Calculated properties

r²SCAN+rVV10 run on GeSe2 in Ibam finished: mean Bader basin volume (Ge) = 15.3 Å³, mean Bader basin volume (Se) = 35.9 Å³
r²SCAN run on VRh8Pt2 in P-1 finished: energy of formation = -0.2 eV per atom